First-principles data

## short-circuited Mo(110)/Hf0.5Zr0.5O2(001)/Mo(110) capacitor with a polar Pca2_1 film, 10 cation planes thick, ordered alloy, bcc Mo strained to fit the film, abrupt single-domain model, polarization counted from cubic fluorite, at the interface that the polarization points toward
r2SCAN+rVV10 results
remark: not checked against measurements; the film reconstructed here
areal density of contacts from the film's Zr to the electrode's Mo: 13.9 per nm²
shortest length of contacts from the film's Zr to the electrode's Mo: 2.80 Å
mean length of contacts from the film's Zr to the electrode's Mo: 3.18 Å

## 4H-SiC [P63mc], P on Si's site next to a vacancy of Si, 4H polytype, charge -1, spin 1, on the hexagonal site of Si and the quasi-cubic site of Si, about Cs symmetry, nucleus: Si with 4 C at 1.83 to 1.90 Å, 1.83 Å from the atom with the most spin, mean of 2 alike
hybrid DFT (HSE06) results
net spin on the atom (in its Voronoi cell): 0.005 electrons
net s spin on the atom (in its PAW sphere): -0.003 electrons
net p spin on the atom (in its PAW sphere): -0.006 electrons
net d spin on the atom (in its PAW sphere): 0.009 electrons

## orthorhombic tantalum(V) nitride (Ta3N5) [Cmcm], silicon on the tantalum site, 8f site, 6-fold N coordination, ⟨d⟩ = 2.09 Å
DD-RSH-CAM results
remark: this method missed its lab check
transition level above valence band (+3/-1): 1.23 eV
transition level below conduction band (+3/-1): 1.07 eV

## [V(H2O)6]2+ = [V(OH)(H2O)5]+ + H+ (aqueous)
PBE0-D3(BJ)/SMD//B3LYP-D4 with 12 explicit outer waters results
remark: the same calculation in ωB97M-V/SMD missed its lab check; the method's mean absolute error on like measurements is 2.2 log units
pKa at 25 °C: 6.5

## gaseous CuHCl, name: chlorohydridocopper
CCSD(T)//ωB97X-D3(BJ) results
remark: not checked against measurements
vertical ionization energy: 10.86 eV
adiabatic ionization energy (the cation is rearranged): 7.21 eV
vertical electron affinity: 3.59 eV
adiabatic electron affinity: 3.57 eV
anion vertical detachment energy: 3.65 eV

## an extra Mo atom in hydrogenated amorphous silicon carbide (SiC:H) with 42% H, charge +1, mean over cells' lowest sites
DFT (r2SCAN) results
remark: this method missed its lab check; the glass is a bond-switching model
distance from Mo to its nearest atom: 1.74 Å

## porous low-k organosilicate glass (SiCOH) with two methyl groups per three Si atoms (simulated as Si27C18O45H54), reaction Si-O + NH3 → Si-NH2 + H-O of one molecule with one Si-O bond, for one representative 1.62 Å Si–O bond, attacked Si coordinated by 3 O and 1 C, leaving O by 2 Si, Si–O–Si angle 152°
transition-state theory on r2SCAN+rVV10 results
remark: not checked against measurements; the glass is a bond-switching model; no tunnelling or back reaction
log10 of the prefactor in s⁻¹ (including the zero-point term, 900 °C): 10.7

## gaseous Mo(SiH3)F5, name: pentafluoro(silyl)molybdenum
ωB97M-V//ωB97X-D3(BJ) results
Mo 4d share of the orbital emptied by vertical ionization: 38 %
F 2p share of the orbital emptied by vertical ionization: 24 %
Si 3p share of the orbital emptied by vertical ionization: 23 %
H 1s share of the orbital emptied by vertical ionization: 6 %
share of the orbital emptied by vertical ionization that lies outside the free atoms' occupied shells: 6 %
root-mean-square radius of the orbital emptied by vertical ionization: 1.7 Å

## SiCl2N(CH3)2(ads) → N(CH3)2(ads) + SiCl2(ads) on C49-TiSi2(021) (Si termination, a < c < b)
harmonic transition-state theory on r2SCAN+rVV10//rev-vdW-DF2 results
remark: the same calculation in rev-vdW-DF2 missed its lab check on barriers; the barrier may be too low, as DFT didn't follow the whole path
log10 of the forward rate constant in s⁻¹ (200 °C): 9.2
log10 of the forward rate constant in s⁻¹ (300 °C): 9.9
log10 of the forward rate constant in s⁻¹ (400 °C): 10.5
log10 of the backward rate constant in s⁻¹ (300 °C, per site at unit coverages): 5.3

## wurtzite beryllium oxide [P63mc], fluorine on the oxygen site, charge state +1, free-carrier scattering neglected, defect concentration 1 × 10²⁰ cm⁻³, directionally averaged
HSE06 (partly with r2SCAN force constants) + T-matrix and Boltzmann transport results
remark: the same calculation in r2SCAN missed its lab check on dopants that give free carriers
lattice thermal conductivity at 300 K (with only the defect's mass change): 371 W/(m K)

## monoclinic HfO2 [P21/c], Hg on Hf's site, net spin 0 μB at charge 0 and 1 μB at charge -1
hybrid DFT (HSE06) results
remark: a lower electronic state was found; one vibration describes it poorly; such values missed their lab check
Huang Rhys factor (charge 0, from the geometry of charge -1): 19
effective phonon energy (charge 0, along the 0/-1 configuration coordinate): 74 meV
Huang Rhys factor (charge -1, from the geometry of charge 0): 130
effective phonon energy (charge -1, along the 0/-1 configuration coordinate): 31 meV

## gas-phase dissociative ionization e⁻ + Hf(NMe2)2(OEt) → Hf(NMe2)2⁺ + OEt + 2 e⁻
ωB97M-V//ωB97X-D3(BJ) results
remark: not checked against measurements; a structure keeps a stray imaginary mode
thermochemical threshold energy at 0 K: 10.69 eV

## a-InGaZnO4 model prepared by cooling at 3 K/ps, O atom (bonded to 1 In, 1 Ga and 2 Zn at 1.87 to 2.24 Å), no defects, quench #2
HSE06 on r2SCAN geometries results
remark: such values missed their lab check; a learned potential made the glass
quadrupole coupling C_Q of ¹⁷O: -3.02 MHz

## TiCpCl adsorbed on Al-terminated γ-TiAl(110)
optB88-vdW//rev-vdW-DF2 results
remark: the same calculation in rev-vdW-DF2 missed its lab check
formation energy (against Ti(s), CH4(g), HCl(g) and H2(g)): 2.11 eV

## amorphous Si4O5N2, reaction Si-O + NH3 → Si-NH2 + H-O of one molecule with one Si-O bond, at one 1.67 Å bond picked for a low transition state and for a low product, with the attacked Si bonded to 3 O and 1 N, and the leaving O to 2 Si at an angle of 91° to the bond
r2SCAN+rVV10 results
remark: barely checked against measurements; a learned potential made the glass; probably about 0.2 eV too low, to judge by coupled cluster on molecules; the highest of 2 saddles
transition-state energy (relative to the free gas and the empty glass): 0.31 eV

## amorphous phase of In-Ga-Zn-O with 5:1:6 cation stoichiometry, In atom (bonded to 5 O; 2.56 Å from the defect) at an O vacancy holding one H (charge +1; as H on metal; the missing O was bonded to 3 In; nearest metals In at 2.1 Å, In at 2.3 Å, In at 2.6 Å, In at 2.9 Å and In at 3.3 Å)
DFT (r2SCAN) results
remark: such values missed their lab check, which had only other elements; a learned potential made the glass
quadrupole coupling C_Q of ¹¹⁵In: -235 MHz
field-gradient asymmetry η: 0.41